formula  space group  case  functional  remark  result
Al₂Ga₃NP₄ (010)  Cm, No. 8  7.5 Å thick  DFT (PBEsol)  -  specific surface energy 0.85 J/m^2
Cd3ZnTe4  Pm  neutral Cd vacancy (site 1 of 3), 32-atom cell  r2SCAN meta-GGA  -  average nearest-neighbor outward relaxation at the defect site -0.267 Å; largest displacement of a host atom 0.287 Å
Hf₂N₇Ti₃Zr₂  R3m, No. 160  -  PET-OMat-S (machine-learned potential)  -  bulk modulus B0 248 GPa
ordered In₀.₅Ga₀.₅P₀.₇₅As₀.₂₅ (11-20)  P3m1, No. 156  4.0 Å thick  HISS  -  computed lowest direct bandgap 2.901 eV
Mg2ZnO3  Cmmm  -  HSE06 hybrid DFT  -  E_f -2.34 eV per atom
Co₂ErSi₂ (100)  I4/mmm, No. 139  3.8 Å thick  DFT (PBEsol)  -  E_vac − EF 4.20 eV
ordered InP₀.₄As₀.₂Sb₀.₄  Cm, No. 8  -  HSE06 hybrid DFT  -  computed widest DOS gap near the Fermi level EF 0.236 eV; computed energy gap between occupied and unoccupied states 0.236 eV
CaMgY₂ (110)  P4/mmm, No. 123  7.9 Å thick  WC  -  electronic DOS in a window of about ±0.2 eV centered on the Fermi energy 1.576 states/eV per atom
ZrSbSe  C2/m  -  v2-sregTM  -  electronic DOS in a window of about ±0.4 eV centered on the Fermi energy 0.224 states/eV per atom
AlGeV₆  Pm-3, No. 200  lead substituting for germanium, 1 in every 4 substituted  BEEF-vdW  -  electronic DOS in a window of about ±0.4 eV centered on the Fermi energy 1.375 states/eV per atom; spin polarization near the Fermi level -0.15 %; total spin moment per cell 0.127 Bohr magnetons; maximum site-projected spin moment 0.005 Bohr magnetons
Mg₂S₅SeZn₄  Cm, No. 8  neutral copper in an interstitial position, 36-atom supercell, elemental reference states  DFT-LDA  doubtful: it includes the strain energy of another functional's geometry  E_f 2.48 eV
BaMgSi (010)  Pnma, No. 62  7.1 Å thick  DFT (PBEsol)  -  specific surface energy 0.83 J/m^2
Al₃FeRh₂ (110)  P4/mmm, No. 123  8.3 Å thick  HISS  -  net spin moment 0.39 μB/atom
Ag₅In  R3m, No. 160  mercury substituting for indium, 1 in every 4 substituted  r2SCAN meta-GGA  doubtful  electronic DOS in a window of about ±0.4 eV centered on the Fermi energy 0.266 states/eV per atom
NiRhSi₄ (11-20)  R-3m, No. 166  5.8 Å thick  DFT (PBEsol)  -  E_vac − EF 4.89 eV
PtSe₄Ti  -  niobium substituting for titanium in a sheet, 1 in every 6 substituted  PET-OMAD-S (machine-learned potential)  -  ΔE_sub 0.92 eV